First-principles data

When the etch step (*Si)SiHCl2 + HF(g) → *SiH + SiHCl2F(g) (HF breaking the last Si-Si back bond) on Si(111) with a monolayer of H (one on each outermost Si atom) (1.15 nm² cell) is calculated with r2SCAN+rVV10, the zero-point correction to the activation barrier (from the adsorbed state) is -0.11 eV, the zero-point correction to the transition-state energy (relative to the separated reactants) is -0.06 eV, the zero-point correction to the adsorption energy before reaction is 0.05 eV and the zero-point correction to the reaction energy (from the separated reactants to the separated products) is 0.02 eV.